According to DFT-r2SCAN, ferroelectric LiTaO3 (R3c) has a dE_g/dT due to thermal expansion at 300 K of -0.11 meV/K, a ΔEg from zero-point lattice expansion of -34 meV and a ΔEg(300 K) from thermal expansion (incl. zero-point) of -50 meV.

According to DFT-r2SCAN, ScGaO3 (C2/c) has a dE_g/dT due to thermal expansion at 300 K of -0.11 meV/K, a ΔEg from zero-point lattice expansion of -46 meV and a ΔEg(300 K) from thermal expansion (incl. zero-point) of -62 meV.